[LDA + Landauer transport] the Os2Al3-type Ru2Al3(110) / 8 O atoms per nm² / Os2Al3-type Ru2Al3(110) junction, listed from the bottom up, close-packed rows parallel (remark: the same calculation in r2SCAN missed its lab check on sharp joins of pure metals; an idealized interface; its magnetic state is unsure; a lower structure may exist): areal resistance = 5.97 fΩ m², 1 − T̄ (T̄ = mean electron transmission probability) = 75.6 %, area-normalised Landauer conductance, G/A = 0.1267 ×10¹⁵ S/m²
[PBEsol + Landauer transport] the bcc Mo(110) / 3 atomic planes of Ta-terminated rock-salt TaN(111) / CsCl-type NiAl(110) junction, listed from the bottom up, matched at 6:5:4 surface cells, strained by up to 3.6%, each crystal's close-packed rows turned from the last one's by 19° then 25° (remark: the same calculation in r2SCAN missed its lab check on sharp joins of pure metals; an idealized interface): areal resistance = 2.00 fΩ m², mean reflection coefficient for electrons arriving from the bottom Mo layer = 70.3 %, R̄ for electrons incident from the upper NiAl = 67.6 %, area-normalised Landauer conductance, G/A = 0.3446 ×10¹⁵ S/m²
[PBEsol + Landauer transport] (411) twin interface in C11b MoSi₂ (remark: the same calculation in r2SCAN missed its lab check on pure metals' clean boundaries; sensitive to the cell, as the crystal has few channels): areal resistance = 30.6 fΩ m², 1 − T̄ (T̄ = mean electron transmission probability) = 79.0 %, area-normalised Landauer conductance, G/A = 0.02581 ×10¹⁵ S/m²
[LAK + Landauer transport] the Σ9 (5 5 11)/(1 1 13)[1-10] asymmetric tilt grain boundary in fcc Rh (remark: the same calculation in r2SCAN missed its lab check; may depend on the cell's size; the boundary changed form in its last relaxation): areal resistance = 0.386 fΩ m², mean electron reflectance with the (5 5 11) grain as the incident side = 47.3 %, mean electron reflectance with the (1 1 13) grain as the incident side = 48.4 %, area-normalised Landauer conductance, G/A = 1.240 ×10¹⁵ S/m²